First-principles data

When a freestanding HfO2 membrane with (011) faces and 8 cation layers, derived from the polar oIII polymorph (Pca2_1) (polar direction [001], 1×2 periodicity, adsorbed F⁻ (positive face) and F substituting for lattice O (negative face), each at 3 per 74 Å² cell) is calculated with r²SCAN+rVV10 (remark: not checked against measurements; it may have no barrier to the lower form; only metastable), the distance between cation planes 1 and 2, counting from the positively polarised side is 1.442 Å, the distance between cation planes 2 and 3, counting from the positively polarised side is 1.882 Å, the distance between cation planes 3 and 4, counting from the positively polarised side is 1.703 Å, the distance between cation planes 4 and 5, counting from the positively polarised side is 1.763 Å, the distance between cation planes 5 and 6, counting from the positively polarised side is 1.774 Å and the distance between cation planes 6 and 7, counting from the positively polarised side is 1.809 Å.
We ran r²SCAN+rVV10 on a free-standing (101) film of 4 cation layers cut from anatase (I41/amd) TiO2 (in-plane lattice relaxed, with areas as cut, bare) (remark: not checked against measurements) and found that its vertical distance from cation layer 1 to cation layer 2, counted from the surface and averaged over the upper and lower faces is 3.526 Å and its vertical distance from cation layer 2 to cation layer 3, counted from the surface and averaged over the upper and lower faces is 3.504 Å.
When a substrate-free ZrO2 film 6 cation layers thick, cut parallel to the (-111) plane of the monoclinic P21/c crystal (each surface carrying 2 added H2O per 44 Å²) is calculated with r²SCAN+rVV10 (remark: not checked against measurements), the vertical distance from cation layer 1 to cation layer 2, counted from the surface and averaged over the upper and lower faces is 3.165 Å, the vertical distance from cation layer 2 to cation layer 3, counted from the surface and averaged over the upper and lower faces is 3.170 Å and the vertical distance from cation layer 3 to cation layer 4, counted from the surface and averaged over the upper and lower faces is 3.171 Å.
When a slab model of the antipolar orthorhombic Pbca Hf0.5Zr0.5O2 (100) surface (free-standing, 6 cation layers) (pristine surface, alternating planes of hafnium and zirconium, indexed using lattice parameters 10.0, 5.2 and 5.1 Å) is calculated with r²SCAN+rVV10 (remark: not checked against measurements), the vertical distance from cation layer 1 to cation layer 2, counted from the surface and averaged over the upper and lower faces is 2.262 Å, the vertical distance from cation layer 2 to cation layer 3, counted from the surface and averaged over the upper and lower faces is 2.704 Å and the vertical distance from cation layer 3 to cation layer 4, counted from the surface and averaged over the upper and lower faces is 2.308 Å.